Simulation summary

[EAM (force field)] PdNi2Al in #123, -1.5% [001] uniaxial strain: energy relative to the unstrained structure = 0.396 meV atom⁻¹, applied uniaxial stress (σ > 0 for tension) = -0.604 GPa
[r2SCAN+D3(BJ)+SOC] rhombohedral WS2, shear strain of +2.25% between the [11-20] and [0001] directions: energy relative to the unstrained structure = 0.463 meV atom⁻¹, tangential stress = 0.366 GPa
[PET-MAD-S 1.6 (machine-learned potential)] BaSrSn2N4 in #82, uniaxial [110] strain of +1%, laterally clamped: energy relative to the unstrained structure = 0.838 meV atom⁻¹, applied uniaxial stress (σ > 0 for tension) = 1.484 GPa
[PBEsol] ramsdellite TiO2 in #62, (100)-plane biaxial strain: +2.4%: energy relative to the unstrained structure = 8.891 meV atom⁻¹, avg. in-plane stress (+ = tension) = 5.040 GPa
[MACE-MPA-0 (machine-learned potential)] FePdCu2 in P4mm, -2% uniaxial strain along [100]: energy relative to the unstrained structure = 2.658 meV atom⁻¹, applied uniaxial stress (σ > 0 for tension) = -3.386 GPa
[PBEsol] In3AlPAs3 in #160, uniaxial [1-100] strain of +3%, laterally clamped: energy relative to the unstrained structure = 7.666 meV atom⁻¹, applied uniaxial stress (σ > 0 for tension) = 3.074 GPa
[rVV10] InGa2Te2Se in #8, (001)-plane biaxial strain: -3%: energy relative to the unstrained structure = 10.19 meV atom⁻¹, avg. in-plane stress (+ = tension) = -1.429 GPa
[MACE-MPA-0+D3(BJ) (machine-learned potential)] InGa3P3As in #38, +1% [001] uniaxial strain: energy relative to the unstrained structure = 0.509 meV atom⁻¹, applied uniaxial stress (σ > 0 for tension) = 0.725 GPa
[LDA] β-InSe in #194, +1% [1-100] uniaxial strain: energy relative to the unstrained structure = 0.392 meV atom⁻¹, applied uniaxial stress (σ > 0 for tension) = 0.604 GPa
[r2SCAN-L] Rb2TeO3 in #150, +1.5% equibiaxial strain in (0001), other strain components zero: energy relative to the unstrained structure = 1.604 meV atom⁻¹, avg. in-plane stress (+ = tension) = 0.999 GPa
[PET-OMAD-S (machine-learned potential)] GaBP2 in P3m1, +2% uniaxial strain along [1-100], other dimensions held: energy relative to the unstrained structure = 3.452 meV atom⁻¹, applied uniaxial stress (σ > 0 for tension) = 3.578 GPa
[PBEsol] Al4C2SSe in #82, shear strain of +5.4% between the [100] and [001] directions: energy relative to the unstrained structure = 12.99 meV atom⁻¹, tangential stress = 4.890 GPa
[MACE-MPA-0 (machine-learned potential)] NaBiHf2O6 in #44, -1% [001] uniaxial strain: energy relative to the unstrained structure = 0.694 meV atom⁻¹, applied uniaxial stress (σ > 0 for tension) = -1.641 GPa
[CHGNet 0.3.0 (machine-learned potential)] CeFeGe3 in I4mm, +2% uniaxial strain along [001], other dimensions held: energy relative to the unstrained structure = 2.406 meV atom⁻¹, applied uniaxial stress (σ > 0 for tension) = 2.038 GPa
[PET-MAD-S 1.6+D3(BJ) (machine-learned potential)] SbS2 in C2/m, -0.5% biaxial strain in the (001) plane: energy relative to the unstrained structure = 0.338 meV atom⁻¹, avg. in-plane stress (+ = tension) = -0.469 GPa
[MACE-MPA-0 (machine-learned potential)] LiZnPO4 in #82, -1% [100] uniaxial strain: energy relative to the unstrained structure = 0.230 meV atom⁻¹, applied uniaxial stress (σ > 0 for tension) = -0.580 GPa
[r²SCAN] Ba3SrTa2O9 in #164, (0001)-plane biaxial strain: -2%: energy relative to the unstrained structure = 8.016 meV atom⁻¹, avg. in-plane stress (+ = tension) = -4.209 GPa
[PBEsol] Ga2Al2As3Sb in #35, uniaxial [010] strain of +3%, laterally clamped: energy relative to the unstrained structure = 7.805 meV atom⁻¹, applied uniaxial stress (σ > 0 for tension) = 3.350 GPa
[r²SCAN] RbCdClBr2 in #11, (001)-plane biaxial strain: -0.75%: energy relative to the unstrained structure = 0.266 meV atom⁻¹, avg. in-plane stress (+ = tension) = -0.181 GPa
[HSE06] Cu3AsS4 in P-43m, +0.8% biaxial strain in the (001) plane: energy relative to the unstrained structure = 0.649 meV atom⁻¹, avg. in-plane stress (+ = tension) = 0.698 GPa
[EAM (force field)] PtNiCuAl3 in P3m1, -2.4% uniaxial strain along [1-100]: energy relative to the unstrained structure = -3.311 meV atom⁻¹, applied uniaxial stress (σ > 0 for tension) = 1.099 GPa
[AM05] CsBrF2 in #166, +1.5% equibiaxial strain in (0001), other strain components zero: energy relative to the unstrained structure = -0.031 meV atom⁻¹, avg. in-plane stress (+ = tension) = 0.299 GPa
[MACE-MPA-0 (machine-learned potential)] Ag2Au in #139, (001)-plane biaxial strain: +3%: energy relative to the unstrained structure = 5.667 meV atom⁻¹, avg. in-plane stress (+ = tension) = 1.433 GPa
[PBEsol+D4] Mg3HgS4 in P-43m, +3% biaxial strain in the (110) plane: energy relative to the unstrained structure = 11.64 meV atom⁻¹, avg. in-plane stress (+ = tension) = 2.760 GPa
[r²SCAN] MgSiO3 post-perovskite, +2% [010] uniaxial strain: energy relative to the unstrained structure = 4.114 meV atom⁻¹, applied uniaxial stress (σ > 0 for tension) = 8.073 GPa
[r²SCAN] RbMgTlF4 in #107, (001)-plane biaxial strain: -2.4%: energy relative to the unstrained structure = 6.740 meV atom⁻¹, avg. in-plane stress (+ = tension) = -2.890 GPa
[PBEsol] MgTe in #216, shear strain of +4.5% between the [001] and [110] directions: energy relative to the unstrained structure = 3.465 meV atom⁻¹, tangential stress = 0.740 GPa
[SevenNet-0 (machine-learned potential)] LaNiSb2 in P4/nmm, +1% biaxial strain in the (110) plane, other dimensions held: energy relative to the unstrained structure = 2.180 meV atom⁻¹, avg. in-plane stress (+ = tension) = 1.392 GPa
[r²SCAN] Al3PAs2 in I-4m2, +1.6% biaxial strain in the (110) plane, other dimensions held: energy relative to the unstrained structure = 6.229 meV atom⁻¹, avg. in-plane stress (+ = tension) = 2.752 GPa
[rev-vdW-DF2] CdI2-type HfS2, uniaxial [11-20] strain of +1.5%, laterally clamped: energy relative to the unstrained structure = 2.061 meV atom⁻¹, applied uniaxial stress (σ > 0 for tension) = 2.049 GPa
[r²SCAN] Ca3SeC3 in #187, (0001)-plane biaxial strain: -1%: energy relative to the unstrained structure = 2.231 meV atom⁻¹, avg. in-plane stress (+ = tension) = -1.802 GPa
[LDA] SnSTe in #24, -3% [100] uniaxial strain (remark: doubtful: it relaxed to a cell whose proportions differ from the given one's by over 8%): energy relative to the unstrained structure = 2.662 meV atom⁻¹, applied uniaxial stress (σ > 0 for tension) = -0.895 GPa